{"formula": "Te-doped orthorhombic Pbcn Hf₀.₅Zr₀.₅O₂ with 12.5% of cation sites doped", "case": "stress-free, one quasi-random Hf14Zr14Te4O64 cell", "xc": "r2SCAN+rVV10", "effective coordination number of tellurium": 4.8, "d_mean(Te), bond length [Å]": 2.066, "effective coordination number of hafnium": 5.9, "d_mean(Hf), bond length [Å]": 2.090, "effective coordination number of zirconium": 6.0, "d_mean(Zr), bond length [Å]": 2.109}